DFT results

At the r²SCAN level, MnPd5Si (P4/mmm) shows a calculated density of 9.70 g/cm3, a decomposition energy (negative if stable) of 3 meV per atom, a cohesive energy of 4.59 eV atom⁻¹ and a density of states at the Fermi energy of 0.31 per eV per atom. According to r²SCAN, the neodymium niobium silicide Nd2Nb3Si4 (P21/c) has a calculated density of 6.63 g/cm3, a decomposition energy (negative if stable) of -2 meV per atom and a density of states at the Fermi energy of 0.51 per eV per atom. At the r²SCAN level, the hafnium zinc oxide Hf3ZnO (Cmcm) shows a calculated density of 12.67 g/cm3, a decomposition energy (negative if stable) of 40 meV per atom, a cohesive energy of 5.91 eV atom⁻¹ and a density of states at the Fermi energy of 0.51 per eV per atom. At the r²SCAN level, the rubidium lead ruthenium fluoride Rb24Pb7RuF48 (P-1) shows a calculated density of 4.66 g/cm3, a decomposition energy (negative if stable) of 36 meV per atom and a cohesive energy of 3.77 eV atom⁻¹. At the r2SCAN+rVV10 level, the silver bismuth telluride Ag8BiTe6 (R-3) shows a calculated density of 7.94 g/cm3, a decomposition energy (negative if stable) of 39 meV per atom, a cohesive energy of 2.93 eV atom⁻¹ and a density of states at the Fermi energy of 0.47 per eV per atom. According to r²SCAN, Ti4NbGe3 (P-31m) has a calculated density of 6.37 g/cm3, a decomposition energy (negative if stable) of 12 meV per atom, a cohesive energy of 5.30 eV atom⁻¹ and a density of states at the Fermi energy of 0.62 per eV per atom. At the r2SCAN+rVV10 level, the potassium tin sulfide K2Sn2S3 (P21/c) shows a calculated density of 3.41 g/cm3, a decomposition energy (negative if stable) of 38 meV per atom and a cohesive energy of 3.49 eV atom⁻¹. At the r2SCAN+rVV10 level, the bismuth nickel telluride BiNi2Te2 (P63/mmc) shows a calculated density of 8.87 g/cm3, a decomposition energy (negative if stable) of 10 meV per atom, a cohesive energy of 3.65 eV atom⁻¹ and a density of states at the Fermi energy of 0.54 per eV per atom. At the r2SCAN+rVV10 level, the barium cadmium selenide Ba2CdSe3 (Pnma) shows a calculated density of 5.56 g/cm3, a decomposition energy (negative if stable) of -30 meV per atom and a cohesive energy of 4.18 eV atom⁻¹. At the r²SCAN level, stannite Cu2HgSiTe4 shows a calculated density of 6.42 g/cm3, a decomposition energy (negative if stable) of 0 meV per atom and a cohesive energy of 2.90 eV atom⁻¹. Experiment gives Cu2HgSiTe4 (I-42m) a density of 6.5416 g/cm³ (tetragonal, calculated from X-ray cell). At the r²SCAN level, the rhodium germanide Rh3Ge4 (Pnma) shows a calculated density of 9.08 g/cm3, a decomposition energy (negative if stable) of 25 meV per atom, a cohesive energy of 5.00 eV atom⁻¹ and a density of states at the Fermi energy of 0.18 per eV per atom. In the lab, Rh3Ge4 (phase not stated) shows a density of 8.5 g/cm³. At the r²SCAN level, Zn3As2O6 (Pbam) shows a calculated density of 4.26 g/cm3, a decomposition energy (negative if stable) of -28 meV per atom and a cohesive energy of 3.99 eV atom⁻¹. When it is measured, the density is 4.28 g/cm³ (reinerite, calculated from X-ray cell). At the r²SCAN level, InB3O6 (Ibam) shows a calculated density of 4.37 g/cm3, a decomposition energy (negative if stable) of 91 meV per atom and a cohesive energy of 6.13 eV atom⁻¹. According to r²SCAN, the silver hafnium zirconium oxide AgHf14ZrO32 (P1) has a calculated density of 9.59 g/cm3, a decomposition energy (negative if stable) of 47 meV per atom and a cohesive energy of 7.45 eV atom⁻¹. According to r²SCAN, Ti3Re2Cu intermetallic (P4/mmm) has a calculated density of 10.77 g/cm3, a decomposition energy (negative if stable) of 25 meV per atom and a density of states at the Fermi energy of 0.86 per eV per atom. At the r²SCAN level, Pr2Ni2Ag intermetallic (Cmmm) shows a calculated density of 7.88 g/cm3, a decomposition energy (negative if stable) of -6 meV per atom and a density of states at the Fermi energy of 0.81 per eV per atom.